Crystal & Space group & System & Theory & Result \\
\hline
I-gold(I) bromide & I4$_1$/amd & +3.6% shear strain between [001] and [100] & PBE+D3(BJ) & mean distance to the nearest neighbour 2.438 Å; shortest distance from Br to its first shell of neighbours 2.434 Å; longest distance from Br to its first shell of neighbours 2.443 Å \\
CoNiSi4 & P4/mmm & -4.5% biaxial strain in the (001) plane, other dimensions held & PBEsol & mean distance to the nearest neighbour 2.232 Å; shortest distance from Co to its first shell of neighbours 2.228 Å; longest distance from Co to its first shell of neighbours 2.228 Å \\
zincblende aluminum phosphide & - & +3.6% uniaxial strain along [110], other dimensions held & PBE & mean distance to the nearest neighbour 2.399 Å; shortest distance from Al to its first shell of neighbours 2.399 Å; longest distance from Al to its first shell of neighbours 2.428 Å \\
Ga1 In3 S2 Te2 & P3m1 & +1.5% biaxial strain in the (0001) plane, other dimensions held & r2SCAN+D3(BJ) & mean distance to the nearest neighbour 2.652 Å; shortest distance from In to its first shell of neighbours 2.582 Å; longest distance from In to its first shell of neighbours 2.794 Å \\
ordered Cd$_{0.6}$Zn$_{0.4}$S & I4/mmm & on the lattice of Mg3Zn2S5 & PBEsol & mean distance to the nearest neighbour 2.520 Å; mean distance from the Cd site to its 6 nearest neighbours 2.575 Å \\
ordered Ge$_{0.2}$Si$_{0.8}$C & P3m1 & on the lattice of SnSi4C5 & PBEsol & mean distance to the nearest neighbour 1.939 Å; mean distance from the Ge site to its 4 nearest neighbours 1.989 Å \\
O6 Re1 W1 & Pmma & +3% uniaxial strain along [100], other dimensions held & PBEsol & mean distance to the nearest neighbour 1.894 Å; shortest distance from W to its first shell of neighbours 1.887 Å; longest distance from W to its first shell of neighbours 1.944 Å \\
MgZnO2 & Pmc21 & +3% shear strain between [001] and [100] & PBEsol & mean distance to the nearest neighbour 1.967 Å; shortest distance from O to its first shell of neighbours 1.960 Å; longest distance from O to its first shell of neighbours 1.988 Å \\
Ba2 Sn1 Te4 & I4/mmm & on the lattice of Ba2TiTe4 & PBEsol & mean distance to the nearest neighbour 2.906 Å; mean distance from the Sn site to its 6 nearest neighbours 2.747 Å \\
SnGe3 & P63mc & +3% uniaxial strain along [0001], other dimensions held & r²SCAN & mean distance to the nearest neighbour 2.536 Å; shortest distance from Ge to its first shell of neighbours 2.495 Å; longest distance from Ge to its first shell of neighbours 2.729 Å \\
Ge1 Ni1 Pt1 Si1 & Pmn2$_1$ & +1.5% shear strain between [100] and [010] & PBEsol & mean distance to the nearest neighbour 2.363 Å; shortest distance from Si to its first shell of neighbours 2.330 Å; longest distance from Si to its first shell of neighbours 2.856 Å \\
InBNAs & P3m1 & on the lattice of GaBNAs & rev-vdW-DF2 & mean distance to the nearest neighbour 2.050 Å; mean distance from the In site to its first shell of neighbours 2.378 Å \\
As1 Cu3 Se4 & I$\bar{4}$2m & +1.5% uniaxial strain along [001], other dimensions held & PBEsol & mean distance to the nearest neighbour 2.388 Å; shortest distance from Se to its first shell of neighbours 2.372 Å; longest distance from Se to its first shell of neighbours 2.484 Å \\
La1 Li1 O7 Sb2 & I$\bar{4}$m2 & -4.5% biaxial strain in the (001) plane, other dimensions held & LDA & mean distance to the nearest neighbour 1.998 Å; shortest distance from La to its first shell of neighbours 2.545 Å; longest distance from La to its first shell of neighbours 2.616 Å \\
magnesium thiochromite & Fd$\bar{3}$m & on the lattice of CdCr2S4 & r²SCAN & mean distance to the nearest neighbour 2.447 Å; mean distance from the Mg site to its 4 nearest neighbours 2.458 Å \\
ordered Si$_{0.5}$Ge$_{0.5}$ & R$\bar{3}$m & +1.5% uniaxial strain along [0001], other dimensions held & LDA & mean distance to the nearest neighbour 2.375 Å; shortest distance from Si to its first shell of neighbours 2.355 Å; longest distance from Si to its first shell of neighbours 2.395 Å \\